Crystal, Symmetry, System, Functional, Remark, Result
LuF3, Pm-3m, "Ca substituting for Lu, 1 in 8", DD-RSH-CAM, "doubtful: the run may have ended in a false, metastable or unconverged electronic or spin state", calculated largest Eg near the Fermi energy 10.65 eV; calculated energy of the lowest unoccupied state relative to the highest occupied state 0.000 eV; net magnetic moment of the simulation cell (spin only) 1 μB; largest on-site spin moment 0.263 μB
ordered PbSe0.625Te0.375, C2/m, "Sb_Te defect (site 1 of 2), 1 in 9", MVS, -, calculated largest Eg near the Fermi energy 0.727 eV; calculated energy of the lowest unoccupied state relative to the highest occupied state 0.000 eV
Zn2Cr3AlSe8, R-3m, "Cu_i^0 defect, 28-atom cell", AK13, -, calculated largest Eg near the Fermi energy 0.668 eV; calculated energy of the lowest unoccupied state relative to the highest occupied state 0.000 eV
Zr2Pt3S5Se5, P3m1, "neutral Se interstitial, 45-atom cell", r²SCANh, -, calculated largest Eg near the Fermi energy 0.640 eV; calculated energy of the lowest unoccupied state relative to the highest occupied state 0.640 eV